Within optB88-vdW, tetragonal AgCu2 intermetallic (I4/mmm) is found to have a density of states N(E) averaged over approximately EF ± 0.2 eV of 0.303 states/eV per atom.